Crystal, Space group, Case, Theory, Remark, Electron effective mass [m_0]
Zn5S4Se, #8, -, PBEsol, -, 0.15
ZnPt3O6, #65, -, rSCAN, -, 1.65
Zr2SrBaO6, #25, -, PBEsol, -, 0.57
BaFBr, P4/nmm, on the lattice of BaFCl, r²SCAN, -, 0.47
Al3As2Sb, P3m1, "+1.5% biaxial strain in the (10-10) plane, other dimensions held", r²SCAN, -, 0.12
Al3Ga3As5Sb, #8, +2% (001) biaxial strain, mBJ, -, 0.16
Pb4MgSSe4, #107, -, PBE, -, 0.24
CaS2 (calcium disulfide), #139, -, r²SCAN, -, 0.59
Ti2N2O, #36, -0.75% (010) biaxial strain, GLLB-SC, -, 1.00
GaVC2, P3m1, -0.75% uniaxial strain along [0001], PBE, -, 6.15
Ba3B2As4, P212121, "+2% biaxial strain in the (010) plane, other dimensions held", PBEsol, doubtful, 0.80
TiSc2SiO7, #8, uniaxially strained by +1% along [100], optB88-vdW, doubtful, 3.01
As2O5 (arsenic(V) oxide), #43, -1.2% (100) biaxial strain, LDA, -, 0.64
AlGa2B3N6, #174, -, PBE+D3(BJ), -, 0.47
MoO3 (molybdenum(VI) oxide), -, "two-dimensional (2D) nanosheet, +1.5% equibiaxial in-plane strain", GLLB-SC, doubtful: the result may have an error that comes from the set-up or the analysis, 0.81
half-Heusler FeTiTe, -, -, PBE, -, 0.69
ZrHfSi2Se8, #119, -, PBEsol, -, 0.21
tetragonal NaNbO3, P4/mbm, -1% biaxial strain in the (100) plane, PBEsol, -, 0.40
GeSn2ZnO4, #44, external pressure of 3 GPa, rev-vdW-DF2, -, 0.36
Mo2W2S3Se5, #156, -1.5% (0001) biaxial strain, GFN1-xTB (tight binding), -, 1.04
Li9P2N, #166, -, GLLB-SC, -, 0.44
HfSnS3Se, P3m1, -1.2% uniaxial strain along [1-100], PBE, doubtful, 0.44
ZrGePbO6, #3, -, PBEsol, doubtful, 2.09
Zr2HfSiO8, #25, -, PBE, -, 0.41